Calculated properties

| Formula | Symmetry | Case | Theory | Result |
|---|---|---|---|---|
| L1₁-ordered PtCu(11-20) slab | - | film thickness 9.6 Å | PBE | mean nearest-neighbour distance 2.616 Å; vertical distance between the film's topmost and bottommost nuclei 8.020 Å; shortest interatomic distance 2.583 Å |
| NaLuS2(11-20) slab | R-3m, rhombohedral | film thickness 5.7 Å | LDA | mean nearest-neighbour distance 2.599 Å; vertical distance between the film's topmost and bottommost nuclei 3.883 Å; shortest interatomic distance 2.509 Å |
| corundum-type In2O3(0001) slab | - | film thickness 9.7 Å | PBEsol | mean nearest-neighbour distance 2.080 Å; vertical distance between the film's topmost and bottommost nuclei 7.352 Å; shortest interatomic distance 1.991 Å |
| AgInSSe(11-20) slab | R3m, rhombohedral | film thickness 7.7 Å | PBEsol | mean nearest-neighbour distance 2.493 Å; vertical distance between the film's topmost and bottommost nuclei 7.050 Å; shortest interatomic distance 2.378 Å |
| Ta2MoCo9(0001) slab | R-3m, rhombohedral | film thickness 18.4 Å | PBEsol | mean nearest-neighbour distance 2.449 Å; vertical distance between the film's topmost and bottommost nuclei 16.34 Å; shortest interatomic distance 2.404 Å |
| ThAg2(11-20) slab | P6/mmm, hexagonal | film thickness 4.8 Å | r2SCAN | mean nearest-neighbour distance 3.078 Å; vertical distance between the film's topmost and bottommost nuclei 3.088 Å; shortest interatomic distance 3.051 Å |
| B2 CoAl(110) slab | Pm-3m, cubic | film thickness 12.0 Å | PBEsol | mean nearest-neighbour distance 2.422 Å; vertical distance between the film's topmost and bottommost nuclei 10.23 Å; shortest interatomic distance 2.378 Å |
| CoRu(110) slab | P4/mmm, tetragonal | film thickness 10.8 Å | PBEsol | mean nearest-neighbour distance 2.470 Å; vertical distance between the film's topmost and bottommost nuclei 8.998 Å; shortest interatomic distance 2.416 Å |
| pyrite IrTe2(001) slab | - | film thickness 9.8 Å | PBE | mean nearest-neighbour distance 2.634 Å; vertical distance between the film's topmost and bottommost nuclei 8.283 Å; shortest interatomic distance 2.588 Å |
| 4H-Ag | P63/mmc | (10-10) surface, 7.6 Å film | PBE | mean nearest-neighbour distance 2.887 Å; vertical distance between the film's topmost and bottommost nuclei 6.357 Å; shortest interatomic distance 2.859 Å |
| Hf3Zr2S10 | C2/m | sheet, 1 layer | PBE+D3(BJ) | mean nearest-neighbour distance 2.543 Å; geometric thickness (center to center of the outermost atoms) 2.921 Å; cell length a 3.628 Å; lattice constant b 31.38 Å |
| MnSb | P63/mmc | (11-20) surface, 4.0 Å film | PBEsol | mean nearest-neighbour distance 2.596 Å; vertical distance between the film's topmost and bottommost nuclei 2.753 Å; shortest interatomic distance 2.596 Å |